According to r2SCAN+rVV10, an N atom (bonded to 3 C; one of 2 alike) of intact adsorbed 1,3-dimethylimidazol-2-ylidene on amorphous SiO$_{2}$ surface at a coverage of 4.1 OH per nm² (coverage 0.69 per nm²) (remark: one small patch, and a learned potential made the glass; the surface is metastable, as it has a lower form; at best metastable, as a reacted form is lower) has a shortest bond length N-C of 1.34 Å, a longest bond length N-C of 1.46 Å and a height above the adsorbate-free surface's top heavy atom of 1.0 Å.